{"compound": "α-cristobalite SiO2(101) surface with 4.9 Si-CH3 groups per nm²", "system": "Ru atom (in O4Ru; bonded to 4 O) of reacted RuO4 (turned into CH3O4Ru (with CH3 from the slab, on Si)), adsorbed at a surface density of 0.61 × 10¹⁴ per cm²", "method": "r2SCAN ΔSCF on r2SCAN+rVV10 geometries", "remark": "not checked against measurements; other products may be lower; less sure for a transition metal in a compound", "initial-state contribution to the ruthenium 3d5/2 chemical shift from ruthenium with 4 bonded oxygen neighbours in RuO4 vapour [eV]": -3.04}